[r2SCAN+rVV10] C17H13CuN3O6 (C2): layer electron affinity = 3.37 eV, layer net moment = 1 μB per formula unit, layer thickness between outermost nuclei = 9.10 Å, layer spacing in the crystal = 4.44 Å, shortest contact between layers = 1.79 Å
[r2SCAN+rVV10] AuAlTe2 (Pccm): layer electron affinity = 3.34 eV, layer thickness between outermost nuclei = 3.13 Å, layer spacing in the crystal = 5.29 Å, shortest contact between layers = 3.73 Å
[r2SCAN+rVV10] Sb2O3 (C2/m): layer electron affinity = 1.67 eV, layer thickness between outermost nuclei = 2.06 Å, layer spacing in the crystal = 4.38 Å, shortest contact between layers = 3.62 Å
[r2SCAN+rVV10] ScH2Br (R-3m): layer electron affinity = 3.85 eV, layer thickness between outermost nuclei = 6.68 Å, layer strain when freed = 0.0 %, layer spacing in the crystal = 9.96 Å, shortest contact between layers = 3.85 Å
[r2SCAN+rVV10] HfS2Br2 (P-1): layer electron affinity = 4.22 eV, layer thickness between outermost nuclei = 3.97 Å, layer strain when freed = 0.0 %, layer spacing in the crystal = 6.46 Å, shortest contact between layers = 3.61 Å
[r2SCAN+rVV10] Na2ZrI6 (R-3): layer electron affinity = 4.48 eV, layer thickness between outermost nuclei = 3.42 Å, layer strain when freed = 0.2 %, layer spacing in the crystal = 6.76 Å, shortest contact between layers = 4.17 Å
[r2SCAN+rVV10] PtTi3S8 (R-3m): layer electron affinity = 5.71 eV, layer thickness between outermost nuclei = 2.84 Å, layer strain when freed = 0.0 %, layer spacing in the crystal = 5.93 Å, shortest contact between layers = 3.67 Å
[r2SCAN+rVV10] Ga2SnI6 (R3): layer electron affinity = 3.56 eV, layer thickness between outermost nuclei = 4.23 Å, layer strain when freed = 0.2 %, layer spacing in the crystal = 7.68 Å, shortest contact between layers = 4.25 Å
[r2SCAN+rVV10] C16H6O8Pb2 (C2/m): layer electron affinity = 2.41 eV, layer thickness between outermost nuclei = 8.22 Å, layer spacing in the crystal = 9.34 Å, shortest contact between layers = 2.79 Å
[r2SCAN+rVV10] Na2Hf(OH)6 (R-3): layer electron affinity = 0.96 eV, layer thickness between outermost nuclei = 3.82 Å, layer strain when freed = -0.7 %, layer spacing in the crystal = 4.67 Å, shortest contact between layers = 2.07 Å
[r2SCAN+rVV10] Ca2SnI6 (P-31m): layer electron affinity = 2.81 eV, layer thickness between outermost nuclei = 3.58 Å, layer strain when freed = 0.0 %, layer spacing in the crystal = 6.96 Å, shortest contact between layers = 4.22 Å
[r2SCAN+rVV10] C12H10O12Pb3 (C2/c): layer electron affinity = 1.73 eV, layer thickness between outermost nuclei = 8.08 Å, layer spacing in the crystal = 9.68 Å, shortest contact between layers = 2.46 Å
[r2SCAN+rVV10] gallium monosulfide (GaS) (P63/mmc): layer electron affinity = 3.70 eV, layer thickness between outermost nuclei = 4.58 Å, layer strain when freed = 0.0 %, layer spacing in the crystal = 7.75 Å, shortest contact between layers = 3.79 Å
[r2SCAN+rVV10] C10H8MnN6O4S2 (P-1): layer electron affinity = 3.99 eV, layer thickness between outermost nuclei = 4.41 Å, layer spacing in the crystal = 5.19 Å, shortest contact between layers = 2.28 Å
[r2SCAN+rVV10] neptunium(III) bromide (NpBr3) (Cmcm): layer electron affinity = 4.01 eV, layer thickness between outermost nuclei = 4.41 Å, layer spacing in the crystal = 6.31 Å, shortest contact between layers = 3.84 Å
[r2SCAN+rVV10] CdGa2I6 (R3): layer electron affinity = 3.79 eV, layer thickness between outermost nuclei = 3.99 Å, layer strain when freed = 0.3 %, layer spacing in the crystal = 7.49 Å, shortest contact between layers = 4.22 Å
[r2SCAN+rVV10] tin(IV) selenide (SnSe2) (P63mc): layer electron affinity = 5.23 eV, layer thickness between outermost nuclei = 3.15 Å, layer strain when freed = -0.2 %, layer spacing in the crystal = 6.23 Å, shortest contact between layers = 3.79 Å
[r2SCAN+rVV10] Ba3Bi2Te2S4 (R-3m): layer electron affinity = 4.54 eV, layer thickness between outermost nuclei = 18.11 Å, layer strain when freed = -0.2 %, layer spacing in the crystal = 21.11 Å, shortest contact between layers = 3.97 Å
[r2SCAN+rVV10] AgSbBr4 (C2/c): layer electron affinity = 4.02 eV, layer thickness between outermost nuclei = 6.08 Å, layer spacing in the crystal = 7.87 Å, shortest contact between layers = 3.82 Å
[r2SCAN+rVV10] boron nitride (BN) (P63/mmc): layer electron affinity = 0.85 eV, layer thickness between outermost nuclei = 0 Å, layer strain when freed = 0.0 %, layer spacing in the crystal = 3.50 Å, shortest contact between layers = 3.50 Å
[r2SCAN+rVV10] ZrTeS2 (P21/m): layer electron affinity = 4.64 eV, layer thickness between outermost nuclei = 6.71 Å, layer spacing in the crystal = 9.62 Å, shortest contact between layers = 4.01 Å
[r2SCAN+rVV10] Sc2GeI2 (R-3m): layer electron affinity = 4.41 eV, layer thickness between outermost nuclei = 6.71 Å, layer strain when freed = 0.0 %, layer spacing in the crystal = 10.20 Å, shortest contact between layers = 4.20 Å
[r2SCAN+rVV10] Sr2MgI6 (C2/m): layer electron affinity = 2.69 eV, layer thickness between outermost nuclei = 3.78 Å, layer spacing in the crystal = 7.02 Å, shortest contact between layers = 4.22 Å
[r2SCAN+U+rVV10] Ta2VF12 (P-1): layer electron affinity = 3.85 eV, layer net moment = 3 μB per formula unit, layer thickness between outermost nuclei = 7.54 Å, layer spacing in the crystal = 8.30 Å, shortest contact between layers = 2.78 Å
[r2SCAN+rVV10] LiTl2CuSe2 (Ibam): layer electron affinity = 2.56 eV, layer thickness between outermost nuclei = 5.88 Å, layer spacing in the crystal = 8.24 Å, shortest contact between layers = 3.82 Å
[r2SCAN+rVV10] KLiSnS2 (C2/m): layer electron affinity = 2.54 eV, layer thickness between outermost nuclei = 5.70 Å, layer spacing in the crystal = 7.41 Å, shortest contact between layers = 3.87 Å
[r2SCAN+rVV10] Sr(OH)Cl·4H2O (P-1): layer electron affinity = 2.02 eV, layer thickness between outermost nuclei = 6.44 Å, layer spacing in the crystal = 7.18 Å, shortest contact between layers = 2.17 Å
[r2SCAN+rVV10] aluminium monotelluride (AlTe) (R3m): layer electron affinity = 3.49 eV, layer thickness between outermost nuclei = 5.09 Å, layer strain when freed = 0.0 %, layer spacing in the crystal = 8.67 Å, shortest contact between layers = 4.29 Å
[r2SCAN+rVV10] germanium monophosphide (GeP) (P-3m1): layer electron affinity = 4.44 eV, layer thickness between outermost nuclei = 4.54 Å, layer strain when freed = -0.4 %, layer spacing in the crystal = 7.64 Å, shortest contact between layers = 3.75 Å
[r2SCAN+rVV10] CaB5O8(OH)·H2O (P21/c): layer electron affinity = 1.26 eV, layer thickness between outermost nuclei = 11.33 Å, layer spacing in the crystal = 9.68 Å, shortest contact between layers = 1.77 Å
[r2SCAN+rVV10] YBiCl6 (C2): layer electron affinity = 3.39 eV, layer thickness between outermost nuclei = 3.00 Å, layer spacing in the crystal = 5.90 Å, shortest contact between layers = 3.65 Å
[r2SCAN+rVV10] tungsten(IV) selenide (WSe2) (P-6m2): layer electron affinity = 3.66 eV, layer thickness between outermost nuclei = 3.33 Å, layer strain when freed = 0.0 %, layer spacing in the crystal = 6.63 Å, shortest contact between layers = 3.77 Å